Calculated properties

## titanium(IV) sulfide (I4₁/amd), Sr replacing Ti, on 1 of 8 sublattice sites
DFT (PBEsol) results
theoretical energy gap between occupied and unoccupied states: 0.000 eV